Computed values

crystal; space group; system; theory; remark; electron affinity χ [eV]
FePSe (100); No. 14; top layer Se, then Fe, from the bulk band edges; r2SCAN; -; 4.92
HgZn3S4 (010); No. 31; top layer Zn2S2, then S, from the bulk band edges; HSE06; -; 4.20
Zr2O(AsO4)2 (20-1); No. 12; top layer O, then O and As, from the bulk band edges; HSE06; -; 2.88
barium gadolinium niobate (Ba2GdNbO6); No. 87; (100) surface plane, top layer O, then O and Ba2GdNbO2, from the bulk band edges; r2SCAN; -; 2.47
Co(C4H6N8)(N3)2 (001); No. 2; top layer N, then N, N and Co, from the bulk band edges; r²SCAN+rVV10; -; 4.84
α-hafnium oxyphosphate (20-1); -; top layer O, then O and P, from the bulk band edges; r2SCAN; -; 2.74
Tb2Ti2O5S2 (001); No. 139; top layer S, then Tb, from the bulk band edges; r2SCAN; 4f levels left out; 5.40
Sr4PtO6 (11-20); No. 167; top layer 2 Sr, then 2 O, from the bulk band edges; HSE06; -; 0.11